Simulation summary

Bi3SbSe2Te4 [Cm], (010) surface, 4.3 Å film / GGA-PBE (remark: doubtful: it includes the strain energy of another functional's geometry) / surface energy γ 0.29 J/m^2
L10 NiZn(110), film thickness 5.7 Å / GGA-PBEsol / DOS within ~0.2 eV of E<sub>F</sub> 0.506 states/eV per atom
ordered WGe<sub>0.25</sub>Si<sub>1.75</sub> [Amm2] / r²SCAN / DOS within ~0.4 eV of E<sub>F</sub> 0.118 states/eV per atom
beta-Si<sub>3</sub>N<sub>4</sub>(0001) [P6<sub>3</sub>/m], film thickness 4.4 Å / LDA / EA 4.98 eV; vs measured: Si3N4 (amorphous): electron affinity = 2.1 eV
ZrNb<sub>3</sub>C<sub>4</sub> [R-3m], Ti<sub>Zr</sub> defect, 1 out of 4 / GGA-PBEsol / unit-cell parameter a 3.166 Å / lattice constant c 31.09 Å / doped-site bond distance d<sub>avg</sub>, averaged over the 6 nearest neighbours 2.231 Å / relative change in volume per atom -1.318 %
Sc<sub>5</sub>InN<sub>6</sub> [C2/m] / LDA / formation energy from the elements -2.17 eV/atom
HfTiGe<sub>2</sub>Si<sub>2</sub>(110) [F222], film thickness 8.7 Å / r²SCAN+SOC / DOS within ~0.2 eV of E<sub>F</sub> 0.467 states/eV per atom
MnCoP(010) [Pnma], film thickness 6.8 Å / r²SCAN / DOS within ~0.2 eV of E<sub>F</sub> 0.640 states/eV per atom / spin polarization around the Fermi energy -5.06 % / largest atomic spin magnetic moment 3.577 Bohr magnetons
ordered Sn<sub>0.5</sub>Ge<sub>0.25</sub>Si<sub>0.25</sub> [P3m1] / r²SCAN / DOS within ~0.4 eV of E<sub>F</sub> 0.119 states/eV per atom
ordered PtGe<sub>0.5</sub>Si<sub>0.5</sub>, (010)-oriented film, ~12 Å thick, indexed on the ordered crystal's axes / GGA-PBE / unit-cell parameter a 3.687 Å / b-axis lattice constant 5.749 Å / mean nearest-neighbour distance 2.420 Å / thickness t measured between outermost atomic centres 10.69 Å
HfTi4N5 [I4/m], (001) surface, 4.3 Å film / r²SCAN / E<sub>vac</sub> − E<sub>F</sub> 2.38 eV
ordered SnS<sub>1.5</sub>Se<sub>0.5</sub>, 2D form / r²SCAN+D3(BJ) / formation energy from the elements -0.49 eV/atom